Calculated properties

CeCl₂F₄ (space group P2/m, no. 10) was studied in r2SCAN+rVV10, where its magnetic moment equals 0.00 Bohr magnetons per atom.

AuCoTi₄ (space group P4/mmm, no. 123) was studied in r2SCAN, where its magnetic moment equals 0.08 Bohr magnetons per atom.

Within r2SCAN+U, Ca₇Mn₆O₂₃SrTi₂ (space group P1, no. 1) is found to have a magnetic moment of 0.51 Bohr magnetons per atom.

Within r2SCAN+U, Ca₂CrO₇P (space group Cm, no. 8) is found to have a magnetic moment of 0.09 Bohr magnetons per atom.

MnSSe (space group R3m, no. 160) was studied in r2SCAN+rVV10, where its magnetic moment equals 0.00 Bohr magnetons per atom.

Ba₂Zn₃ (space group R3̄m, no. 166) was studied in r2SCAN, where its magnetic moment equals 0.00 Bohr magnetons per atom.

NaLi2CrF6 (space group R3) was studied in r2SCAN+U, where its magnetic moment equals 0.30 Bohr magnetons per atom.

Within r2SCAN, CuIr₅S₈ (space group F4̄3m, no. 216) is found to have a magnetic moment of 0.14 Bohr magnetons per atom.